DFT results

According to r2SCAN+rVV10, SrLaAgS3 (P21/m) has a vibrational contribution to the free energy at 50 K of 28 meV per atom, a vibrational contribution to the free energy at 100 K of 24 meV per atom, a vibrational contribution to the free energy at 200 K of 2 meV per atom, a vibrational contribution to the free energy at 298 K of -30 meV per atom, a vibrational contribution to the free energy at 600 K of -172 meV per atom and a vibrational contribution to the free energy at 1000 K of -420 meV per atom.
According to r²SCAN, full-Heusler Fe2TaAl (Fm-3m) has a vibrational contribution to the free energy at 50 K of 48 meV per atom, a vibrational contribution to the free energy at 100 K of 46 meV per atom, a vibrational contribution to the free energy at 200 K of 36 meV per atom, a vibrational contribution to the free energy at 298 K of 17 meV per atom, a vibrational contribution to the free energy at 600 K of -82 meV per atom and a vibrational contribution to the free energy at 1000 K of -272 meV per atom.
According to r2SCAN+rVV10, Ba2Ag2SbP (P-6m2) has a vibrational contribution to the free energy at 50 K of 19 meV per atom, a vibrational contribution to the free energy at 100 K of 11 meV per atom, a vibrational contribution to the free energy at 200 K of -18 meV per atom, a vibrational contribution to the free energy at 298 K of -59 meV per atom, a vibrational contribution to the free energy at 600 K of -228 meV per atom and a vibrational contribution to the free energy at 1000 K of -513 meV per atom.
At the r²SCAN level, MgZnSeS (R3m) shows a vibrational contribution to the free energy at 50 K of 37 meV per atom, a vibrational contribution to the free energy at 100 K of 33 meV per atom, a vibrational contribution to the free energy at 200 K of 17 meV per atom, a vibrational contribution to the free energy at 298 K of -11 meV per atom, a vibrational contribution to the free energy at 600 K of -135 meV per atom and a vibrational contribution to the free energy at 1000 K of -359 meV per atom.